Br3ClCs2Pd [Amm2] / SevenNet-l3i5 (machine-learned potential) / arithmetic mean of the Voigt and Reuss shear moduli: 4.61 GPa / Hill Young's modulus E_H: 11.86 GPa / Poisson's ratio (Hill): 0.288 / polycrystalline longitudinal sound velocity: 2.089 km s⁻¹ / polycrystalline transverse sound velocity: 1.139 km s⁻¹ / Debye temperature from elastic constants: 107.8 K
Ba2Cl2N2Si [C2/m] / SevenNet-0 (machine-learned potential) / arithmetic mean of the Voigt and Reuss shear moduli: 10.48 GPa / Hill Young's modulus E_H: 27.82 GPa / Poisson's ratio (Hill): 0.327 / polycrystalline longitudinal sound velocity: 3.375 km s⁻¹ / polycrystalline transverse sound velocity: 1.712 km s⁻¹ / Debye temperature from elastic constants: 191.3 K
ZnSi2O5 [Cmcm] / SevenNet-l3i5 (machine-learned potential) / arithmetic mean of the Voigt and Reuss shear moduli: 73.18 GPa / Hill Young's modulus E_H: 191.8 GPa / Poisson's ratio (Hill): 0.310 / polycrystalline longitudinal sound velocity: 7.928 km s⁻¹ / polycrystalline transverse sound velocity: 4.159 km s⁻¹ / Debye temperature from elastic constants: 645.2 K
MgO6Zn5 [Cm] / SevenNet-l3i5 (machine-learned potential) / arithmetic mean of the Voigt and Reuss shear moduli: 40.29 GPa / Hill Young's modulus E_H: 109.3 GPa / Poisson's ratio (Hill): 0.357 / polycrystalline longitudinal sound velocity: 6.021 km s⁻¹ / polycrystalline transverse sound velocity: 2.839 km s⁻¹ / Debye temperature from elastic constants: 411.2 K
BiLiO7V2 [C2] / MACE-MPA-0 (machine-learned potential) / arithmetic mean of the Voigt and Reuss shear moduli: 18.49 GPa / Hill Young's modulus E_H: 47.54 GPa / Poisson's ratio (Hill): 0.286 / polycrystalline longitudinal sound velocity: 3.747 km s⁻¹ / polycrystalline transverse sound velocity: 2.052 km s⁻¹ / Debye temperature from elastic constants: 277.6 K
HfSSe [P3m1] / PBE+D3(BJ) / arithmetic mean of the Voigt and Reuss shear moduli: 27.68 GPa / Hill Young's modulus E_H: 66.93 GPa / c11: 132.7 GPa / c12: 25.68 GPa / c13: 8.79 GPa
Ge2PbSi [P3m1] / MACE-MPA-0 (machine-learned potential) / arithmetic mean of the Voigt and Reuss shear moduli: 19.96 GPa / Hill Young's modulus E_H: 53.18 GPa / c11: 81.73 GPa / c12: 40.46 GPa / c13: 35.87 GPa / c33: 86.65 GPa
Cd2SSeTe2Zn2 [P3m1] / PET-OMat-S (machine-learned potential) / arithmetic mean of the Voigt and Reuss shear moduli: 18.20 GPa / Hill Young's modulus E_H: 48.07 GPa / c11: 71.42 GPa / c12: 35.04 GPa / c13: 26.65 GPa / c33: 83.10 GPa
AsBe2BiK2 [P-6m2] / GGA-PBEsol / arithmetic mean of the Voigt and Reuss shear moduli: 24.81 GPa / Hill Young's modulus E_H: 59.94 GPa / c11: 99.70 GPa / c12: 28.19 GPa / c13: 7.71 GPa
In2N3Y [P-3m1] / MACE-MPA-0 (machine-learned potential) / arithmetic mean of the Voigt and Reuss shear moduli: 79.32 GPa / Hill Young's modulus E_H: 202.1 GPa / c11: 273.4 GPa / c12: 98.46 GPa / c13: 77.82 GPa / c33: 287.4 GPa
Co3Ni4PtSi4 [Pm] / SevenNet-0 (machine-learned potential) / arithmetic mean of the Voigt and Reuss shear moduli: 42.45 GPa / Hill Young's modulus E_H: 118.5 GPa
zinc-blende SiGe [F-43m] / PET-OMat-S (machine-learned potential) / arithmetic mean of the Voigt and Reuss shear moduli: 53.24 GPa / Hill Young's modulus E_H: 128.3 GPa / c11: 125.0 GPa / c12: 46.09 GPa / c44: 65.08 GPa / Poisson's ratio (Hill): 0.205
FLuTe [R-3m] / GGA-PBEsol / arithmetic mean of the Voigt and Reuss shear moduli: 27.51 GPa / Hill Young's modulus E_H: 72.38 GPa / c11: 109.0 GPa / c12: 45.02 GPa / c13: 31.09 GPa
Ge2MgO6Zn [R3], in the MgZnSn2O6 lattice / GGA-PBEsol / arithmetic mean of the Voigt and Reuss shear moduli: 30.93 GPa / Hill Young's modulus E_H: 66.53 GPa / c11: 191.0 GPa / c12: 67.93 GPa / c13: -21.59 GPa
Ir2GeSi [P21/m] / MACE-MPA-0 (machine-learned potential) / arithmetic mean of the Voigt and Reuss shear moduli: 85.65 GPa / Hill Young's modulus E_H: 223.0 GPa
boron arsenide [P63mc], in the BP lattice / GGA-PBEsol / arithmetic mean of the Voigt and Reuss shear moduli: 157.0 GPa / Hill Young's modulus E_H: 392.6 GPa / c11: 499.9 GPa / c12: 161.5 GPa / c13: 113.6 GPa; vs expt.: unstrained BAs (cubic, F-43m): shear modulus 128 GPa, Young's modulus 388 GPa (single crystal)
ordered In0.5Ga0.5Sb [P3m1] / PET-MAD-S 1.6+D3(BJ) (machine-learned potential) / arithmetic mean of the Voigt and Reuss shear moduli: 24.66 GPa / Hill Young's modulus E_H: 62.81 GPa / c11: 80.94 GPa / c12: 31.50 GPa / c13: 23.11 GPa / c33: 98.74 GPa
cinnabar (mercury sulfide) / PET-MAD-S 1.6+D3(BJ) (machine-learned potential) / arithmetic mean of the Voigt and Reuss shear moduli: 13.85 GPa / Hill Young's modulus E_H: 35.52 GPa / c11: 42.65 GPa / c12: 13.53 GPa / c13: 20.77 GPa / c33: 53.74 GPa; vs expt.: C11 35 GPa (α (cinnabar)), C12 7.02 GPa (cinnabar, single crystal), C13 8.66 GPa (cinnabar, single crystal), C33 48.6 GPa (α (cinnabar))
Li2MgPb [P63/mmc] / GGA-PBEsol / arithmetic mean of the Voigt and Reuss shear moduli: 20.98 GPa / Hill Young's modulus E_H: 50.73 GPa / c11: 77.51 GPa / c12: 29.02 GPa / c13: 0.35 GPa / c33: 57.74 GPa
ordered In0.75Al0.25Bi [P3m1] / GGA-PBEsol (remark: doubtful) / arithmetic mean of the Voigt and Reuss shear moduli: 15.17 GPa / Hill Young's modulus E_H: 40.08 GPa / c11: 58.00 GPa / c12: 30.08 GPa / c13: 22.56 GPa / c33: 69.43 GPa
Cu3O4Zn [Pmm2] / SevenNet-l3i5 (machine-learned potential) / arithmetic mean of the Voigt and Reuss shear moduli: 32.00 GPa / Hill Young's modulus E_H: 86.50 GPa
HfMoN2 [P-3m1] / PET-OMat-S (machine-learned potential) / arithmetic mean of the Voigt and Reuss shear moduli: 155.3 GPa / Hill Young's modulus E_H: 391.8 GPa / c11: 410.9 GPa / c12: 115.6 GPa / c13: 236.0 GPa / c33: 576.7 GPa
zinc-blende CdS [F-43m] / GGA-PBE / arithmetic mean of the Voigt and Reuss shear moduli: 17.32 GPa / Hill Young's modulus E_H: 46.91 GPa / c11: 66.49 GPa / c12: 47.00 GPa / c44: 25.46 GPa; vs expt.: CdS (P63mc): Young's modulus 45 GPa; CdS (hexagonal, P63mc): shear modulus 15 GPa (polycrystal, 293 K)
Ag2AlGaO4 [P-6m2] / MACE-MPA-0 (machine-learned potential) / arithmetic mean of the Voigt and Reuss shear moduli: 61.63 GPa / Hill Young's modulus E_H: 162.3 GPa / c11: 241.1 GPa / c12: 86.29 GPa / c13: 67.04 GPa / c33: 439.1 GPa
Cd3BeS2Se2 [Cmm2] / GGA-PBEsol / arithmetic mean of the Voigt and Reuss shear moduli: 22.34 GPa / Hill Young's modulus E_H: 59.94 GPa / Poisson's ratio (Hill): 0.341 / polycrystalline longitudinal sound velocity: 4.275 km s⁻¹ / polycrystalline transverse sound velocity: 2.098 km s⁻¹
In5NP4 [R3m] / MACE-MPA-0 (machine-learned potential) / arithmetic mean of the Voigt and Reuss shear moduli: 28.46 GPa / Hill Young's modulus E_H: 75.36 GPa / c11: 113.7 GPa / c12: 50.77 GPa / c13: 45.90 GPa / c33: 129.6 GPa
SC16 gallium arsenide [Pa-3] / GGA-PBEsol / arithmetic mean of the Voigt and Reuss shear moduli: 44.02 GPa / Hill Young's modulus E_H: 108.7 GPa / c11: 123.7 GPa / c12: 40.33 GPa / c44: 45.63 GPa / empirical Vickers hardness estimate: 6.646 GPa; vs expt.: GaAs (F-43m): shear modulus 48.7 GPa, Young's modulus 116 GPa, Knoop hardness 750 kgf/mm² (300 K)
MgSiAs2 [Pna21] / PET-OMat-S (machine-learned potential) / arithmetic mean of the Voigt and Reuss shear moduli: 27.55 GPa / Hill Young's modulus E_H: 71.22 GPa / Poisson's ratio (Hill): 0.292 / polycrystalline longitudinal sound velocity: 5.204 km s⁻¹ / polycrystalline transverse sound velocity: 2.818 km s⁻¹ / Debye temperature from elastic constants: 323.7 K
L12 In3Y / PET-OMAD-S (machine-learned potential) / arithmetic mean of the Voigt and Reuss shear moduli: 29.70 GPa / Hill Young's modulus E_H: 76.46 GPa / c11: 92.62 GPa / c12: 43.48 GPa / c44: 33.72 GPa / Poisson's ratio (Hill): 0.287
F4MnNi [Cmmm] / PET-OMat-S (machine-learned potential) / arithmetic mean of the Voigt and Reuss shear moduli: 34.60 GPa / Hill Young's modulus E_H: 92.45 GPa
Co5Fe3 [Pm] / MACE-MPA-0 (machine-learned potential) (remark: doubtful) / arithmetic mean of the Voigt and Reuss shear moduli: 65.75 GPa / Hill Young's modulus E_H: 177.8 GPa / Poisson's ratio (Hill): 0.352 / polycrystalline longitudinal sound velocity: 5.870 km s⁻¹ / polycrystalline transverse sound velocity: 2.806 km s⁻¹ / Debye temperature from elastic constants: 416.4 K
CHfN2Ti2 [P3m1] / MACE-MPA-0 (machine-learned potential) / arithmetic mean of the Voigt and Reuss shear moduli: 174.6 GPa / Hill Young's modulus E_H: 432.1 GPa / c11: 504.9 GPa / c12: 158.1 GPa / c13: 165.9 GPa / c33: 480.8 GPa